Calculated properties

LuB4 (lutetium tetraboride) in P4/mbm was studied in r2SCAN+rVV10, where its net magnetization equals 0.00 μB per atom.
Cs2CeO3 in Cmc21 was studied in HSE06, where its net magnetization equals 0.00 μB per atom.
Within r2SCAN, BaIr2O6 in R3 is found to have a net magnetization of 0.00 μB per atom.
Within r2SCAN, La16SnSi23O72 in Cm is found to have a net magnetization of 0.00 μB per atom.
YPtP in P-6m2 was studied in r2SCAN, where its net magnetization equals 0.00 μB per atom.
Sc3C in P-3m1 was studied in r2SCAN (remark: the magnetic order is undecided), where its net magnetization equals 0.12 μB per atom.
Within r2SCAN, FePd6In in P4/mmm is found to have a net magnetization of 0.58 μB per atom.
Within r2SCAN, CsBaFe4As4 in Cmmm is found to have a net magnetization of 0.00 μB per atom.
Cu16In8Al7AsSe16S16 in P1 was studied in r2SCANh, where its net magnetization equals 0.00 μB per atom.
quartz-type boron arsenate was studied in r2SCAN, where its net magnetization equals 0.00 μB per atom.
Within r2SCAN, Ca9Ge3O2 in P-3m1 is found to have a net magnetization of 0.00 μB per atom.
TaV2 in I4/mmm was studied in r2SCAN, where its net magnetization equals 0.00 μB per atom.
Within r2SCAN+rVV10, AuGeTe in P-3m1 is found to have a net magnetization of 0.00 μB per atom.
Hf2Pt3 in I4/mmm was studied in r2SCAN, where its net magnetization equals 0.00 μB per atom.
Within r2SCAN+rVV10, NaPb3Te4 in Cmmm is found to have a net magnetization of 0.00 μB per atom.
Within r2SCAN+rVV10, TiGe2O6 in P42/mnm is found to have a net magnetization of 0.00 μB per atom.
Within r2SCAN, YRh3P2 in C2/m is found to have a net magnetization of 0.00 μB per atom.
Within HSEsol, Hf3SnO8 in P2 is found to have a net magnetization of 0.00 μB per atom.
Ti7Co16PbGe8 in Fm-3m was studied in r2SCAN, where its net magnetization equals 0.50 μB per atom.
Cs4SeBr2 in I41/amd was studied in r2SCAN+rVV10, where its net magnetization equals 0.00 μB per atom.
Within r2SCAN, Fe6CoSi in R3m is found to have a net magnetization of 2.07 μB per atom.
Within r2SCAN, Sr7CaTa32O88 in P312 is found to have a net magnetization of 0.00 μB per atom.
Within HSE06, Li2SrSiS4 in I-42m is found to have a net magnetization of 0.00 μB per atom.
Within r2SCAN, K2CaWO2(PO4)2 in C2 is found to have a net magnetization of 0.00 μB per atom.